The Si(Ge) defect in trigonal Ca3PdAl3Ge2 in No. 157 (1 in 6) was studied in SG4, where its D(E) averaged from about 0.4 eV below to about 0.4 eV above EF equals 0.377 states/eV per atom.
The V(Co)[0] defect in hexagonal Mo2Ru3Co3 in No. 187 (24-atom cell) was studied in hybrid DFT (HSE06), where its D(E) averaged from about 0.4 eV below to about 0.4 eV above EF equals 0.518 states/eV per atom.
The Al(Ni) defect in hexagonal Mn5Ni in No. 189 (16.7% Al) was studied in DFT (LDA), where its D(E) averaged from about 0.4 eV below to about 0.4 eV above EF equals 1.232 states/eV per atom.
monoclinic Sc2BiSbS4 in No. 5 was studied in HSEsol, where its D(E) averaged from about 0.4 eV below to about 0.4 eV above EF equals 0.130 states/eV per atom.
Within hybrid DFT (HSE06), the Cd(Al) defect in tetragonal Ti2Al in No. 139 (1 in 9) is found to have a D(E) averaged from about 0.4 eV below to about 0.4 eV above EF of 0.469 states/eV per atom.
Within WC, cubic BaSrCaRuO6 in No. 216 (remark: not the ground state) is found to have a D(E) averaged from about 0.4 eV below to about 0.4 eV above EF of 0.390 states/eV per atom, a spin polarization near the Fermi level of 59.77 % and a max. atomic spin moment ms of 0.908 μ_B.
Within v2-sregTM, the In(Al) defect in gamma′-trinickel aluminide (25% In) is found to have a D(E) averaged from about 0.4 eV below to about 0.4 eV above EF of 0.738 states/eV per atom, a spin polarization near the Fermi level of -40.15 %, a total spin magnetic moment of the cell of 3.323 μ_B and a max. atomic spin moment ms of 0.302 μ_B.
cubic AgTeF6 in No. 225 was studied in DFT-PBEsol, where its D(E) averaged from about 0.4 eV below to about 0.4 eV above EF equals 0.158 states/eV per atom.
tetragonal Ti3IrRh2 in No. 123 was studied in HISS, where its D(E) averaged from about 0.4 eV below to about 0.4 eV above EF equals 0.656 states/eV per atom.
Within DFT (LDA), a neutral V vacancy (next to 2 C and 4 N) in Ti4V3C2N5 in P-1 (28-atom cell) is found to have a D(E) averaged from about 0.4 eV below to about 0.4 eV above EF of 0.392 states/eV per atom.
Within DFT-PBEsol, the Cr(Ir) defect in Cu3Au-type NbIr3 (1 in 24) is found to have a D(E) averaged from about 0.4 eV below to about 0.4 eV above EF of 0.491 states/eV per atom, a spin polarization near the Fermi level of -0.38 %, a total spin magnetic moment of the cell of 1.495 μ_B and a max. atomic spin moment ms of 1.423 μ_B.
Within DFT (r2SCAN), tetragonal W2CoNi4Cu in No. 123 is found to have a D(E) averaged from about 0.4 eV below to about 0.4 eV above EF of 1.527 states/eV per atom.
Within r²SCAN+D3(BJ), Sb substituting for Hf (site 2 of 2) in Hf2TaSnS8 in P3m1 (1 in 8) is found to have a D(E) averaged from about 0.4 eV below to about 0.4 eV above EF of 0.202 states/eV per atom.
Within HSEsol, the N(C) defect in rhombohedral Hf2ZrC2 in No. 166 (1 in 14) is found to have a D(E) averaged from about 0.4 eV below to about 0.4 eV above EF of 0.378 states/eV per atom.
The Zn(Ga) defect (next to 5 Ga) in tetragonal BaCoGa6 in No. 123 (16.7% Zn) was studied in DFT (LDA), where its D(E) averaged from about 0.4 eV below to about 0.4 eV above EF equals 0.539 states/eV per atom.
Within N12, Sc6Ga2N in Fm-3m is found to have a D(E) averaged from about 0.4 eV below to about 0.4 eV above EF of 0.851 states/eV per atom.
The V(Ti)[0] defect (15-fold site) in orthorhombic Ti3InO in No. 63 (30-atom cell) was studied in DFT-PBEsol, where its D(E) averaged from about 0.4 eV below to about 0.4 eV above EF equals 0.662 states/eV per atom.
orthorhombic IrNiGe2 in No. 26 was studied in DFT (r2SCAN), where its D(E) averaged from about 0.4 eV below to about 0.4 eV above EF equals 0.301 states/eV per atom.
The V(Ta)[0] defect in orthorhombic Zr3TaSi2 in No. 42 (36-atom cell) was studied in DFT-PBEsol, where its D(E) averaged from about 0.4 eV below to about 0.4 eV above EF equals 0.566 states/eV per atom.
tetragonal NbMoNi2Al4 in No. 115 was studied in vdW-DF-cx, where its D(E) averaged from about 0.4 eV below to about 0.4 eV above EF equals 0.851 states/eV per atom.
tetragonal Cu4Zn3 in No. 139 was studied in SG4, where its D(E) averaged from about 0.4 eV below to about 0.4 eV above EF equals 0.265 states/eV per atom.
Within DFT (r2SCAN), O substituting for N in YTaN2 in R-3m (1 in 14) is found to have a D(E) averaged from about 0.4 eV below to about 0.4 eV above EF of 0.326 states/eV per atom.
Within TM, Hf2NbC3 in P-3m1 is found to have a D(E) averaged from about 0.4 eV below to about 0.4 eV above EF of 0.247 states/eV per atom.
Within hybrid DFT (HSE06), hexagonal Ta3W4N7 in No. 187 is found to have a D(E) averaged from about 0.4 eV below to about 0.4 eV above EF of 0.349 states/eV per atom.